crystal & system & functional & remark & ¹⁷O quadrupolar coupling constant C_Q [MHz] \\
\hline
non-crystalline InGaZnO4 & O atom (bonded to 2 In, 1 Ga and 1 Zn at 1.88 to 2.19 Å), melt-quench model no. 2, without defects & r2SCAN with semicore states & such values missed their lab check; a learned potential made the glass & 2.47 \\